1. Nb2WSi2 in P4/mbm: MACE-MPA-0 (machine-learned potential) bulk modulus 241 GPa
2. ordered YSc2In0.5Ga0.5C in I4/mmm: HSEsol (remark: doubtful: differences from other cells or methods may come from unequal k-meshes, smearings or other settings) bulk modulus 103 GPa
3. ordered InAs0.6P0.2Sb0.2 in P1: GFN1-xTB (tight binding) bulk modulus 53 GPa
4. ordered MgS0.5Te0.5 in I-42d: PET-OMat-S (machine-learned potential) bulk modulus 45 GPa
5. Cu4PdPt4 in I4/mmm: PBEsol bulk modulus 222 GPa
6. Pd6Fe2V in Fmmm: MACE-MPA-0 (machine-learned potential) bulk modulus 162 GPa
7. Zn2MgBa in R-3m: PBEsol bulk modulus 33 GPa
8. MgTaRh2 in I4/mmm: PBEsol bulk modulus 206 GPa
9. LiGeBiTe3 in P3m1: PET-OMat-S (machine-learned potential) bulk modulus 30 GPa
10. Au3MnTi4 in P4/mmm: PET-OMat-S (machine-learned potential) bulk modulus 141 GPa
11. HgLiKF6 in P312: PET-MAD-S 1.6 (machine-learned potential) bulk modulus 30 GPa
12. Pd4La2P3 in I-4m2: MACE-MPA-0 (machine-learned potential) bulk modulus 110 GPa